Calculated properties

Within DFT-PBE, GdVO₄ (gadolinium vanadate) [I4₁/amd] ((110) biaxial strain, ε = +1%) is found to have a magnetic moment per atom of 1.17 μB per atom.

ScCrInC [P-6m2] was studied in DFT-r2SCAN, where its magnetic moment per atom equals 0.54 μB per atom.

Within DFT-r2SCAN, AgCrMnO4 [Cmcm] is found to have a magnetic moment per atom of 0.86 μB per atom.

Bi₂RuFeO₆ [R3] ((0001) biaxial strain, ε = -0.5%) was studied in DFT-PBEsol, where its magnetic moment per atom equals 0.39 μB per atom.

Within PBEsol+U, MnAl2O4 spinel [Fd-3m] is found to have a magnetic moment per atom of 0.00 μB per atom.

Ba₂FeTe₃ [P-6] was studied in DFT-r2SCAN, where its magnetic moment per atom equals 0.67 μB per atom.

Fe₂CoPt [Pmmm] (in the unit cell of Fe₂CoNi) was studied in DFT-PBEsol, where its magnetic moment per atom equals 1.29 μB per atom.

MnZnSi₂O₆ [C2/c] was studied in DFT-r2SCAN, where its magnetic moment per atom equals 0.00 μB per atom.

Within DFT-PBEsol, FePtNi₂ [R-3m] is found to have a magnetic moment per atom of 1.06 μB per atom.

MnAu₂ [I4/mmm] (at 15 gigapascals) was studied in DFT-PBEsol, where its magnetic moment per atom equals 1.31 μB per atom. Experiment gives MnAu2 (tetragonal, I4/mmm) at ambient pressure a saturation moment per atom of 1.16 μB (in a saturating field, field-induced ferromagnetic state, extrapolated to infinite field and 0 K, magnetization).

Within DFT (LDA), MnBi₂Te₄ [R-3m] (uniaxial strain ε = +1.5% along [11-20]) (remark: not the ground state) is found to have a magnetic moment per atom of 0.71 μB per atom.

Within HSEsol, a 2D form of CoCl₂ (cobalt(II) chloride) (in-plane uniaxial ε = +0.5%, ⊥ shortest lattice translation) is found to have a magnetic moment per atom of 1.00 μB per atom.

Within r2SCAN+rVV10, 2H-vanadium ditelluride [P6₃/mmc] is found to have a magnetic moment per atom of 0.33 μB per atom.

Within DFT (LDA), MnNiB₂P₂ [Pm] is found to have a magnetic moment per atom of 0.27 μB per atom.

Within DFT-r2SCAN, Ag₂ZnV₂F₁₄ [C2/m] is found to have a magnetic moment per atom of 0.00 μB per atom.

Within LDA+U, KMgNiO₆I [P312] is found to have a magnetic moment per atom of 0.20 μB per atom.

Within DFT-r2SCAN, Pb₂FeO₃F [P4/nmm] is found to have a magnetic moment per atom of 0.00 μB per atom.

Within r2SCAN+rVV10, GdFeO3-type lanthanum vanadite (FM ordering) is found to have a magnetic moment per atom of 0.40 μB per atom.

Within DFT-r2SCAN, Cr2F5 [C2/c] (spins ferromagnetic) is found to have a magnetic moment per atom of 1.00 μB per atom.

Within DFT-HSE06, KLaRu₂O₆ [I-42m] is found to have a magnetic moment per atom of 0.40 μB per atom.

Within DFT-PBE, FeRhAsBi [P3m1] (remark: not the ground state) is found to have a magnetic moment per atom of 0.50 μB per atom.

Co₂Ni₂Cu [R3m] ((0001) biaxial strain, ε = -0.75%) was studied in DFT (LDA), where its magnetic moment per atom equals 0.84 μB per atom.

Within LDA (VWN), MnPtCoPd [P4mm] (remark: not the ground state) is found to have a magnetic moment per atom of 1.58 μB per atom.

Within DFT-PBE, Y5Cr2B7 [Cmmm] is found to have a magnetic moment per atom of 0.13 μB per atom.

LaRuFe₂O₆ [R3] was studied in DFT-r2SCAN, where its magnetic moment per atom equals 0.10 μB per atom.

Within DFT-PBEsol, PbRuO3 [Pm-3m] is found to have a magnetic moment per atom of 0.24 μB per atom.

Within PW91, MnP-type FeP [Pnma] (+2.25% shear strain between [010] and [001]) is found to have a magnetic moment per atom of 0.00 μB per atom.

Within DFT-r2SCAN, VSnS₄ [P3m1] ((0001) biaxial strain, ε = -2.25%) is found to have a magnetic moment per atom of 0.17 μB per atom.

Fe₃Ag₃Ga₂ [Pmmm] was studied in DFT-PBE, where its magnetic moment per atom equals 0.90 μB per atom.

Within vdW-DF-cx, Cr₂AgTe₄ [Fd-3m] ((001) biaxial strain, ε = -1%) is found to have a magnetic moment per atom of 0.78 μB per atom.

Hf₃Nb₂Cr₃N₈ [Pm] was studied in HSEsol, where its magnetic moment per atom equals 0.44 μB per atom.

Within HSEsol, Rb₂OsBr₆ [Fm-3m] is found to have a magnetic moment per atom of 0.22 μB per atom.